First-principles data

1. (21-31) twin boundary in hcp Ru with Pd solute, lowest-energy site, one solute atom per 0.93 nm²: r²SCAN shortest Pd-Ru distance from the solute 2.61 Å, Bader charge of the Pd solute -0.30 e, Voronoi volume of the Pd solute 15.4 Å³